Simulation summary

1. Rb2KOBr (P4/mmm): r2SCAN+rVV10 number of electrons in occupied 4p states per Br atom 5.7, VBM-referenced center of mass of the occupied Br 4p partial DOS -4.30 eV
2. SrBi2ScO6 (R3): DFT-r2SCAN number of electrons in occupied 6s states per Bi atom 1.6, barycentre of the filled part of the Bi 6s band referenced to the Fermi energy -8.94 eV, number of electrons in occupied 6p states per Bi atom 1.3, barycentre of the filled part of the Bi 6p band referenced to the Fermi energy -4.47 eV, number of electrons in occupied 3d states per Sc atom 1.2, barycentre of the filled part of the Sc 3d band referenced to the Fermi energy -3.33 eV
3. Co(PF6)2 (P-1): r2SCAN+U+rVV10 number of electrons in occupied 3d states per Co atom 7.1, VBM-referenced center of mass of the occupied Co 3d partial DOS -1.95 eV, number of electrons in occupied 3p states per P atom 0.8, VBM-referenced center of mass of the occupied P 3p partial DOS -6.73 eV, number of electrons in occupied 2p states per F atom 5.5, VBM-referenced center of mass of the occupied F 2p partial DOS -3.58 eV
4. Ca2Ni12P7 (P-6): DFT-r2SCAN number of electrons in occupied 3d states per Ni atom 8.9, barycentre of the filled part of the Ni 3d band referenced to the Fermi energy -2.48 eV, number of electrons in occupied 3p states per P atom 4.0, barycentre of the filled part of the P 3p band referenced to the Fermi energy -5.24 eV
5. C11H13BrN2O (P21): r2SCAN+rVV10 number of electrons in occupied 2p states per N atom 3.8, VBM-referenced center of mass of the occupied N 2p partial DOS -4.53 eV, number of electrons in occupied 4p states per Br atom 5.0, VBM-referenced center of mass of the occupied Br 4p partial DOS -2.33 eV
6. Rb2NpPu2S6 (C2/m): r2SCAN+rVV10 number of electrons in occupied 4p states per Rb atom 6.0, VBM-referenced center of mass of the occupied Rb 4p partial DOS -11.26 eV, number of electrons in occupied 6d states per Np atom 2.2, number of electrons in occupied 5f states per Np atom 3.9, VBM-referenced center of mass of the occupied Np 5f partial DOS -1.23 eV, number of electrons in occupied 6d states per Pu atom 2.0
7. TaVB4 (P6/mmm): DFT-r2SCAN number of electrons in occupied 5d states per Ta atom 3.9, barycentre of the filled part of the Ta 5d band referenced to the Fermi energy -5.02 eV, number of electrons in occupied 3d states per V atom 3.9, barycentre of the filled part of the V 3d band referenced to the Fermi energy -3.26 eV, number of electrons in occupied 2p states per B atom 2.6, barycentre of the filled part of the B 2p band referenced to the Fermi energy -6.46 eV
8. LaNiZn2Ga (Imm2): DFT-r2SCAN number of electrons in occupied 3d states per Zn atom 9.9, barycentre of the filled part of the Zn 3d band referenced to the Fermi energy -7.33 eV, number of electrons in occupied 4s states per Ga atom 1.4, barycentre of the filled part of the Ga 4s band referenced to the Fermi energy -6.38 eV, number of electrons in occupied 4p states per Ga atom 2.8, barycentre of the filled part of the Ga 4p band referenced to the Fermi energy -2.59 eV